Simulation summary

Compound & Symmetry & Case & Theory & Remark & Result \\
\hline
MgLa4Zn & P4/mmm & neutral Zn vacancy, 24-atom cell & r2SCAN+SOC & - & density of states within about 0.4 eV of the Fermi level 1.203 states/eV per atom \\
Ni9GeSb2 & P4/mmm & - & HSE06 & - & density of states within about 0.4 eV of the Fermi level 0.429 states/eV per atom \\
Mn3Ir5 & Cmmm & cobalt-for-manganese substitution (CoMn) (next to 10 Ir and 2 Mn), 1 out of 12 & GGA-PBEsol & doubtful: the cells may be in different spin or electronic states, so their differences needn't come from the stated change & density of states within about 0.4 eV of the Fermi level 0.989 states/eV per atom; spin polarisation near the Fermi level 19.98 %; net spin moment of the cell 11.86 μB; largest spin moment on one atom 2.410 μB \\
MoP & P3m1 & - & LDA (VWN) & - & density of states within about 0.4 eV of the Fermi level 0.419 states/eV per atom \\
Sc2Pt4AlSi3 & P-4m2 & Ge substituting for Si (8-fold site), 1 in 12 & r2SCAN+SOC & - & density of states within about 0.4 eV of the Fermi level 0.478 states/eV per atom \\
MoRu2Ni & P4/mmm & neutral Mo-on-Ni antisite, 32-atom cell & GGA-PBEsol & - & density of states within about 0.4 eV of the Fermi level 0.825 states/eV per atom \\
δ′-Ti2N & I41/amd & V substituting for Ti, 25% V & BLYP & - & density of states within about 0.4 eV of the Fermi level 0.589 states/eV per atom \\
Y2GaSnGe & P21/m & Li substituting for Ga, 1 in 6 & HSE06 & - & density of states within about 0.4 eV of the Fermi level 0.414 states/eV per atom \\
SrPt2GaGe & P4/nmm & - & GGA-PBEsol & - & density of states within about 0.4 eV of the Fermi level 0.554 states/eV per atom \\
MgCu5 & F-43m & lead-for-magnesium substitution (PbMg), 1 out of 4 & AM05 & - & density of states within about 0.4 eV of the Fermi level 0.348 states/eV per atom \\
Fe2CoPd & P4/mmm & rhodium-for-cobalt substitution (RhCo) (14-fold site), Rh doping level: 16.7% & LDA & - & density of states within about 0.4 eV of the Fermi level 1.031 states/eV per atom; spin polarisation near the Fermi level -51.70 %; net spin moment of the cell 44.37 μB; largest spin moment on one atom 2.849 μB \\
YCuSi & P4/nmm & indium-for-silicon substitution (InSi), 1 out of 8 & GGA-PBEsol & - & density of states within about 0.4 eV of the Fermi level 0.455 states/eV per atom \\